[r²SCAN] tetragonal LaOY2Zr [No. 123]: phonon-limited basal-plane resistivity at 300 K = 69.41 μΩ-cm, phonon-limited electrical resistivity ρc at 300 K = 50.55 μΩ-cm, electron-phonon mass enhancement parameter λ = 0.633, conduction-electron mean free path at 300 K = 2.902 nm
[PET-OMat-S (machine-learned potential)] tetragonal CoZn2Zr3 [No. 123] (remark: not the ground state; without LO-TO splitting): top zone-centre optical mode = 197 cm^-1
[SG4] orthorhombic AuGaTiZn [No. 47]: lowest ω_opt(Γ) (< 0 if imaginary) = 96.39 cm^-1
[MACE-MPA-0 (machine-learned potential)] tetragonal HfRuSi2Ti [No. 119]: elastic constant C44 = 83.74 GPa, polycrystalline Poisson's ratio ν (Hill average) = 0.350, polycrystalline longitudinal sound velocity = 5.451 km s⁻¹, isotropic aggregate VS = 2.619 km s⁻¹, Debye characteristic temperature from elastic data = 351.6 K
[MS-B86bl] cubic tetranickel nitride (Ni4N) [No. 221], +2.4% biaxial strain in the (001) plane, other dimensions held (remark: doubtful: the cells may be in different spin or electronic states, so their differences needn't come from the stated change): density of states within about 0.2 eV of the Fermi energy = 1.366 states/eV per atom, spin polarisation near the Fermi level = -54.01 %, largest single-site spin moment (m_max) = 0.828 Bohr magnetons
[optB86b-vdW] rhombohedral FeInLa2O6 [No. 148], on the lattice of La2GaFeO6: net magnetic moment μ = 0.10 μB per atom
[HSE] triclinic Ge8Pb3Si [No. 1]: formation enthalpy = 0.18 eV per atom
[r2SCAN+D3(BJ)-ATM] orthorhombic Ca2MgPd2 [No. 71], +0.8% biaxial strain in the (001) plane: volume per atom = 22.5 Å³/atom
[r²SCAN] B4N2AsP [Pm], at 3 GPa (remark: without LO-TO splitting): top zone-centre optical mode = 1018 cm^-1
[HSE12+SOC] LuTi2Ga4 [I4/mmm], +1.2% uniaxial strain along [001]: calculated bandgap = 0.00 eV
[rVV10] trigonal CdSnTe2 [No. 156]: volume per atom = 38.0 Å³/atom
[HSE] rhombohedral Ga5N3P2 [No. 160]: density of states within about 0.2 eV of the Fermi energy = 0.033 states/eV per atom